Simulation summary

We ran rev-vdW-DF2 on the reaction Ru(CH2CHCH2)2(cod)* → Ru(CH2CHCH2)(CH2CHCH)(cod)* + H* on Ru(0001) precovered with 1.9 CH2CHCH2 per nm² (1.59 nm² cell, cod: 1,5-cyclooctadiene) and found that its r(C···H) of the scissile bond in the transition structure is 1.53 angstrom, its imaginary frequency of the transition state (magnitude, rigid slab) is 812 1/cm, its q_Bader(ads) at the TS is -0.34 e and its zero-point vibrational energy correction to the forward reaction barrier is -0.13 eV.
When the reaction cyclo[CH2CH2CHCHCHCHCHCH]* → cyclo[CH2CHCHCHCHCHCHCH]* + H* on Al/Cu-terminated η2-CuAl(001) (axes b < c < a) is calculated with rev-vdW-DF2, the r(C···H) of the scissile bond in the transition structure is 1.76 angstrom, the imaginary frequency of the transition state (magnitude, rigid slab) is 762 1/cm, the q_Bader(ads) at the TS is -1.77 e and the zero-point vibrational energy correction to the forward reaction barrier is -0.22 eV.
When *CH3CH2CH2 → *CH3CHCH2 + *H over Ir(100) is calculated with rev-vdW-DF2, the r(C···H) of the scissile bond in the transition structure is 1.47 angstrom, the imaginary frequency of the transition state (magnitude, rigid slab) is 772 1/cm, the q_Bader(ads) at the TS is 0.00 e and the zero-point vibrational energy correction to the forward reaction barrier is -0.11 eV.
We ran rev-vdW-DF2 on (CH3)3CNH2* dissociating to CH3C(CH2)(CH3)NH2* + H* on Rh(111) at 2.5 Me-amd/nm² (1.57 nm² cell, Me-amd: N,N'-dimethylacetamidinate) and found that its r(C···H) of the scissile bond in the transition structure is 1.53 angstrom, its imaginary frequency of the transition state (magnitude, rigid slab) is 916 1/cm, its q_Bader(ads) at the TS is 0.08 e and its zero-point vibrational energy correction to the forward reaction barrier is -0.15 eV.
We ran rev-vdW-DF2 on the reaction MoO2(acac)2* → MoO2(CH3C(O)CC(CH3)O)(acac)* + H* on Mo(110) precovered with 4.6 NH per nm² (1.75 nm² cell, acac: acetylacetonate) and found that its r(C···H) of the scissile bond in the transition structure is 1.58 angstrom, its imaginary frequency of the transition state (magnitude, rigid slab) is 1109 1/cm, its q_Bader(ads) at the TS is -2.94 e and its zero-point vibrational energy correction to the forward reaction barrier is -0.18 eV.
When H atom transfer from adsorbed CH3N(CH3)CH2CHNCH2 to the Al-terminated NiAl(100) surface, leaving CH3N(CH3)CH2CHNCH* is calculated with rev-vdW-DF2, the r(C···H) of the scissile bond in the transition structure is 1.65 angstrom, the imaginary frequency of the transition state (magnitude, rigid slab) is 699 1/cm, the q_Bader(ads) at the TS is -2.40 e and the zero-point vibrational energy correction to the forward reaction barrier is -0.13 eV.
When the reaction (Cp)* → cyclo[CCHCHCHCH]* + H* on Si/Ti-terminated Ti5Si3(0001) is calculated with rev-vdW-DF2 (remark: the program warned about an electronic state), the r(C···H) of the scissile bond in the transition structure is 1.53 angstrom, the imaginary frequency of the transition state (magnitude, rigid slab) is 1087 1/cm, the q_Bader(ads) at the TS is -1.14 e and the zero-point vibrational energy correction to the forward reaction barrier is -0.15 eV.
When the surface dissociation step CH3CCH* + * → CH3CC* + H* on Co/Si-terminated CoSi2(110) is calculated with rev-vdW-DF2, the r(C···H) of the scissile bond in the transition structure is 1.59 angstrom, the imaginary frequency of the transition state (magnitude, rigid slab) is 1269 1/cm, the q_Bader(ads) at the TS is -1.52 e and the zero-point vibrational energy correction to the forward reaction barrier is -0.21 eV.
We ran rev-vdW-DF2 on *CH2CHO → *CH2CO + *H over Pt(111) and found that its r(C···H) of the scissile bond in the transition structure is 1.46 angstrom, its imaginary frequency of the transition state (magnitude, rigid slab) is 486 1/cm, its q_Bader(ads) at the TS is 0.05 e and its zero-point vibrational energy correction to the forward reaction barrier is -0.13 eV.
When the reaction Zr(N(CH3)2)* → Zr(CH3NCH2)* + H* on Al-terminated D023-ZrAl3(110) is calculated with rev-vdW-DF2 (remark: the barrier may be too low, as DFT didn't follow the whole path), the r(C···H) of the scissile bond in the transition structure is 1.65 angstrom, the imaginary frequency of the transition state (magnitude, rigid slab) is 931 1/cm, the q_Bader(ads) at the TS is -0.17 e and the zero-point vibrational energy correction to the forward reaction barrier is -0.15 eV.
We ran rev-vdW-DF2 on the reaction tmeda* → CH3N(CH2)CH2CH2N(CH3)CH3* + H* on Al-terminated Ni2Al3(10-11) (tmeda: tetramethylethylenediamine) and found that its r(C···H) of the scissile bond in the transition structure is 1.52 angstrom, its imaginary frequency of the transition state (magnitude, rigid slab) is 1392 1/cm, its q_Bader(ads) at the TS is -1.00 e and its zero-point vibrational energy correction to the forward reaction barrier is -0.23 eV.
When the surface reaction cyclo[CH2CH2CH2CH2CH2CH]* -> cyclo[CH2CH2CH2CH2CHCH]* + H* on the (110) face of tetragonal MoSi2, Mo/Si-terminated is calculated with rev-vdW-DF2 (remark: the barrier may be too low, as DFT didn't follow the whole path), the r(C···H) of the scissile bond in the transition structure is 1.66 angstrom, the imaginary frequency of the transition state (magnitude, rigid slab) is 422 1/cm, the q_Bader(ads) at the TS is -0.45 e and the zero-point vibrational energy correction to the forward reaction barrier is -0.12 eV.
We ran rev-vdW-DF2 on the reaction Ti(CH3)2Cp2* → Ti(cyclo[CCHCHCHCH])(CH3)2(Cp)* + H* on Si/Ti-terminated C54-TiSi2(131) (axes a < b < c) and found that its r(C···H) of the scissile bond in the transition structure is 1.62 angstrom, its imaginary frequency of the transition state (magnitude, rigid slab) is 835 1/cm, its q_Bader(ads) at the TS is -0.66 e and its zero-point vibrational energy correction to the forward reaction barrier is -0.18 eV.
When the reaction CH3NCH2* → CH3NCH* + H* on Ni(111) is calculated with rev-vdW-DF2, the r(C···H) of the scissile bond in the transition structure is 1.56 angstrom, the imaginary frequency of the transition state (magnitude, rigid slab) is 847 1/cm, the q_Bader(ads) at the TS is -0.43 e and the zero-point vibrational energy correction to the forward reaction barrier is -0.13 eV.
We ran rev-vdW-DF2 on the surface dissociation step CCHCHCHC* + * → CCHCHCC* + H* on Al/Ru-terminated RuAl(110) and found that its r(C···H) of the scissile bond in the transition structure is 1.53 angstrom, its imaginary frequency of the transition state (magnitude, rigid slab) is 795 1/cm, its q_Bader(ads) at the TS is -1.69 e and its zero-point vibrational energy correction to the forward reaction barrier is -0.20 eV.
When the reaction CHCCHC* → CCHCC* + H* on Si-terminated HfSi(210) (axes b < c < a) is calculated with rev-vdW-DF2, the r(C···H) of the scissile bond in the transition structure is 1.96 angstrom, the imaginary frequency of the transition state (magnitude, rigid slab) is 535 1/cm, the q_Bader(ads) at the TS is -3.16 e and the zero-point vibrational energy correction to the forward reaction barrier is -0.17 eV.